GGA-PBEsol predicts that the orthorhombic Sr2AgZn (010) surface in Amm2, No. 38 (slab thickness = 4.5 Å) has a γ_surf of 0.58 J/m2.
HSE predicts that phosphorus incorporated on the arsenic sublattice (P_As) in hexagonal Ta4InC2As in P-6m2, No. 187 (site fraction 1/4) has a DOS near EF (about ±0.4 eV) of 0.312 states/eV per atom.